{"formula": "(111)-stacked superlattice of perovskite-structured SrTiO3 and SrZrO3", "case": "1 and 3 cation planes in turn, stress-free", "xc": "GGA-PBEsol", "remark": "not checked against measurements", "energy relative to 0.25 perovskite SrTiO3 + 0.75 perovskite SrZrO3 [meV per formula unit]": 56.6}